Calculated properties

* Ga$_4$Te$_2$SeS, two-dimensional crystal, uniaxial strain of +1% parallel to the shortest primitive vector: PET-OMat-S (machine-learned potential) E$_{strain}$ 0.626 meV/atom, uniaxial stress (tension positive) 0.596 N/m
* cubic BaZrO3 (space group Pm-3m), +1.6% biaxial strain in the (110) plane: DFT (LDA) E$_{strain}$ 7.221 meV/atom, mean biaxial stress (tension positive) 5.084 GPa
* Rb$_2$FBr (space group No. 127), +1% uniaxial strain parallel to [100]: DFT-r2SCAN E$_{strain}$ 0.253 meV/atom, longitudinal stress in uniaxial tension (+) or compression (−) 0.267 GPa
* NaLi$_2$Sc$_3$N$_3$Cl$_3$ (space group No. 8), +1.2% (010) biaxial strain: r²SCAN+rVV10 E$_{strain}$ 1.867 meV/atom, mean biaxial stress (tension positive) 1.660 GPa
* MoGeSi (space group I4mm), +1.5% uniaxial strain along [110]: DFT-PBE E$_{strain}$ 3.541 meV/atom, longitudinal stress in uniaxial tension (+) or compression (−) 5.324 GPa
* TiSnS3Se (space group P3m1), -1.5% biaxial strain in the (0001) plane: PET-OMat-S+D3(BJ) (machine-learned potential) E$_{strain}$ 4.604 meV/atom, mean biaxial stress (tension positive) -2.322 GPa
* GaS (space group No. 166), -1% uniaxial strain parallel to [1-100]: rev-vdW-DF2 (remark: doubtful: it includes the strain energy of another functional's geometry) E$_{strain}$ 0.603 meV/atom
* Nb4AsP3 (space group C2), +0.75% biaxial strain in the (010) plane: DFT-PBEsol E$_{strain}$ 1.973 meV/atom, mean biaxial stress (tension positive) 2.808 GPa
* InGa$_2$AlAs$_4$ (space group No. 115), -1.2% uniaxial strain parallel to [100]: GFN1-xTB (tight binding) E$_{strain}$ 0.690 meV/atom, longitudinal stress in uniaxial tension (+) or compression (−) -0.790 GPa
* Pt2Ni2GeSi3 (space group Pm), -1.5% uniaxial strain along [100]: PET-OMat-S (machine-learned potential) E$_{strain}$ 1.201 meV/atom, longitudinal stress in uniaxial tension (+) or compression (−) -1.868 GPa
* GeSb2SeTe3, sheet, +1% uniaxial strain along a shortest lattice vector: SevenNet-0 (machine-learned potential) E$_{strain}$ 0.338 meV/atom, uniaxial stress (tension positive) 0.486 N/m
* Y$_2$Sc$_3$N$_5$ (space group No. 12), +3% (100) biaxial strain: DFT-r2SCAN E$_{strain}$ 28.25 meV/atom, mean biaxial stress (tension positive) 11.42 GPa
* Sn2S3Se (space group Cm), -0.75% biaxial strain in the (100) plane: MACE-MPA-0+D3(BJ) (machine-learned potential) E$_{strain}$ 1.366 meV/atom, mean biaxial stress (tension positive) -1.294 GPa
* WMoO$_6$ (space group No. 6), +1% (001) biaxial strain: rev-vdW-DF2 E$_{strain}$ 2.184 meV/atom, mean biaxial stress (tension positive) 2.848 GPa
* TiZr2S6, sheet, +2.4% uniaxial strain in its plane, at right angles to a shortest lattice vector: DFT-PBEsol E$_{strain}$ 4.844 meV/atom, uniaxial stress (tension positive) 1.756 N/m
* WMoSi$_4$ (space group No. 3), -1.6% (010) biaxial strain: SevenNet-0 (machine-learned potential) E$_{strain}$ 5.027 meV/atom, mean biaxial stress (tension positive) -3.755 GPa
* CdTeMoO$_6$ (space group No. 113), -1% (001) biaxial strain: PET-MAD-S 1.6+D3(BJ) (machine-learned potential) E$_{strain}$ 1.646 meV/atom, mean biaxial stress (tension positive) -1.944 GPa
* Ru$_3$Ir$_2$Co (space group No. 12), -1% (100) biaxial strain: PET-OMat-S (machine-learned potential) E$_{strain}$ 5.046 meV/atom, mean biaxial stress (tension positive) -6.124 GPa
* PtPb$_4$ (space group No. 125), -2.25% biaxial (100) strain at constant perpendicular cell length: EAM (force field) E$_{strain}$ 8.270 meV/atom, mean biaxial stress (tension positive) -2.178 GPa
* T′-La$_2$CuO$_4$ (space group No. 139), +0.5% uniaxial strain parallel to [100]: DFT-PBEsol E$_{strain}$ 0.142 meV/atom, longitudinal stress in uniaxial tension (+) or compression (−) 0.759 GPa
* Ti$_{12}$In$_2$TlSn (space group No. 187), +0.75% uniaxial strain parallel to [0001]: PW91 (remark: doubtful: it includes the strain energy of another functional's geometry) E$_{strain}$ -1.374 meV/atom
* BaHfN$_2$ (space group No. 160), -2.4% (0001) biaxial strain: PET-MAD-S 1.6+D3(BJ) (machine-learned potential) E$_{strain}$ 14.60 meV/atom, mean biaxial stress (tension positive) -5.241 GPa
* TaV2MoCN3 (space group P3m1), +2.4% biaxial strain in the (0001) plane, other dimensions held: MACE-MPA-0 (machine-learned potential) E$_{strain}$ 23.97 meV/atom, mean biaxial stress (tension positive) 15.10 GPa
* ScGe2GaTe5 (space group P3m1), +2% biaxial strain in the (0001) plane: rVV10 (remark: doubtful) E$_{strain}$ 3.495 meV/atom
* InGaPAs (space group No. 160), -1% (0001) biaxial strain: PET-OMat-S (machine-learned potential) E$_{strain}$ 1.877 meV/atom, mean biaxial stress (tension positive) -1.229 GPa
* LuZn$_3$PAs$_2$ (space group No. 187), -0.5% uniaxial strain parallel to [0001]: DFT (LDA) E$_{strain}$ 0.369 meV/atom, longitudinal stress in uniaxial tension (+) or compression (−) -0.910 GPa
* SnS$_2$, two-dimensional crystal, both in-plane lattice constants changed by +0.75%: PET-OMat-S+D3(BJ) (machine-learned potential) E$_{strain}$ 1.200 meV/atom, mean in-plane stress (σ$_{xx}$ + σ$_{yy}$)/2 (negative in compression) 0.653 N/m
* K$_2$OsCl$_5$Br (space group No. 107), +1.5% (001) biaxial strain: SevenNet-l3i5 (machine-learned potential) E$_{strain}$ 0.436 meV/atom, mean biaxial stress (tension positive) 0.160 GPa
* greenockite (CdS), -1.2% (0001) biaxial strain: PET-MAD-S 1.6+D3(BJ) (machine-learned potential) E$_{strain}$ 2.047 meV/atom, mean biaxial stress (tension positive) -1.090 GPa
* LiInTe$_2$ (space group No. 156), +2.25% biaxial (0001) strain at constant perpendicular cell length: DFT-PBE E$_{strain}$ 6.689 meV/atom, mean biaxial stress (tension positive) 1.232 GPa
* Zn$_2$SnGeO$_6$ (space group No. 146), -1% uniaxial strain parallel to [0001]: SevenNet-0 (machine-learned potential) E$_{strain}$ 0.554 meV/atom, longitudinal stress in uniaxial tension (+) or compression (−) -1.600 GPa
* InGa$_2$AlO$_6$ (space group No. 146), -3% uniaxial strain parallel to [1-100]: MACE-MPA-0 (machine-learned potential) E$_{strain}$ 7.367 meV/atom, longitudinal stress in uniaxial tension (+) or compression (−) -7.728 GPa